In5GaAs2P4 (P1) by r²SCAN (remark: doubtful: it includes the strain energy of another functional's geometry) -> alloy formation enthalpy from the Cmc21 parent compounds Ga3AsP2 and In3AsP2 6.573 meV per atom
InGa5As2P4 (P1, no. 1) by PBE+D3 (remark: doubtful: it includes the strain energy of another functional's geometry) -> alloy formation enthalpy from the Cmc21 parent compounds Ga3AsP2 and In3AsP2 5.403 meV per atom